Calculated properties

Task: estimate the HSE06 at r2SCAN's lattice result for the C_Si-C_Si complex in 3C-silicon carbide (3C, q = +1, Cs symmetry).
Answer: mean distance from C to 3 C neighbours for the defect's C with the shorter distance to its nearest C 1.529 angstrom and C–C distance, 4th shortest at the defect 1.570 angstrom